Calculated properties

## bare monoclinic HfO2(001), C atom (bonded to F and 2 C, and to Hf of the surface) of intact adsorbed hexafluorobutadiene, coverage 0.95 per nm²
r2SCAN ΔSCF on r2SCAN+rVV10 geometries results
remark: not checked against measurements; the surface is metastable, as it has a lower form; at best metastable, as a reacted form is lower; a bond of the surface opens
core-level C 1s binding-energy shift relative to C bonded to 2 C and F in gaseous C4F6: -2.26 eV
initial-state part of the C 1s shift (relative to C bonded to 2 C and F in gaseous C4F6): -0.70 eV
final-state (screening) part of the C 1s shift (relative to C bonded to 2 C and F in gaseous C4F6): -1.56 eV

## hydroxylated (-111) surface of monoclinic ZrO2 with 4.5 bridging OH groups per nm², C atom (bonded to 3 H and S) of intact adsorbed MeSH, θ = 0.75 nm⁻²
HSE06 ΔSCF on r2SCAN+rVV10 geometries results
remark: not checked against measurements; at best metastable, as a reacted form is lower
core-level C 1s binding-energy shift (relative to C bonded to 3 H and S in gaseous MeSH): -1.00 eV